Calculated properties

P substituting for Co at the Σ5 (310)[001] symmetric tilt grain boundary in fluorite CoSi2 (1.12 solute atoms per nm²) was studied in r²SCAN (remark: not checked against measurements; a lower structure may exist), where its segregation energy at the most favourable site relative to the corresponding bulk CoSi₂ site, negative if bound equals -0.59 eV.